GGA-PBEsol predicts that CsAuClF2 [C2/m] has an elastic Debye temperature of 92.02 K.
PET-OMAD-S (machine-learned potential) gives Cd2Ge2PSb3 [C2] an elastic Debye temperature of 216.1 K.
PET-OMat-S (machine-learned potential) predicts that Sc8Si4Te3Se [R-3m, #166] has an elastic Debye temperature of 350.8 K.
PET-OMat-S (machine-learned potential) gives RbKCdSi [Amm2, #38] an elastic Debye temperature of 156.4 K.
PET-OMat-S (machine-learned potential) gives Ag3Br5 [C2/m, #12] an elastic Debye temperature of 114.8 K.
r²SCAN predicts that V2PdNi [Cmmm] has an elastic Debye temperature of 466.2 K.
PET-OMat-S (machine-learned potential) predicts that BeHg2S3 [Cmc21, #36] has an elastic Debye temperature of 235.0 K.
MACE-MPA-0 (machine-learned potential) gives LaCo2SiN [Cmcm] an elastic Debye temperature of 411.4 K.
GGA-PBEsol predicts that CsSnSb [C2/m, #12] has an elastic Debye temperature of 116.5 K.
PET-OMAD-S (machine-learned potential) predicts that La2PtSi [P21/m] has an elastic Debye temperature of 160.1 K.
GGA-PBEsol predicts that NiAs-type NiPo has an elastic Debye temperature of 225.2 K.
GGA-PBEsol gives AgTeI [C2/m, #12] an elastic Debye temperature of 146.3 K.